With rev-vdW-DF2, we obtain for crystalline Pt₂(CO)₂Cl₄ (molecular crystal in the P42/m structure, primitive cell of 2 formula units) a density ρ of 4.556 g cm⁻³, a lattice constant a of 10.785 Å, a lattice constant c of 3.685 Å and a lowest optical phonon frequency ω_opt(Γ) of 17 cm^-1.